| compound | space group | functional | result |
|---|---|---|---|
| intermetallic Ca₂PtAu₃Al₄ | P4̄m2 | r²SCAN | D(EF) with spin-orbit interaction 0.45 per eV per atom |
| Y2AuGa3 | Cm | r²SCAN | D(EF) with spin-orbit interaction 0.45 per eV per atom |
| Ce₂UTaN₆ (cerium uranium tantalum nitride) | P2₁/c | r²SCAN | D(EF) with spin-orbit interaction 0.54 per eV per atom |
| intermetallic Sc₂Ir₃Al | P6₃/mmc | r²SCAN | D(EF) with spin-orbit interaction 0.43 per eV per atom; spin-orbit-corrected cohesive energy E_coh 6.14 eV atom⁻¹ |